Sb migration in bulk fcc Rh by PBEsol (remark: the same calculation in r2SCAN missed its lab check) => energy of substitutional Sb relative to the lowest-energy Sb configuration there 0.00 eV, energy of the Sb_Rh–V_Rh pair relative to the most stable Sb state there 1.60 eV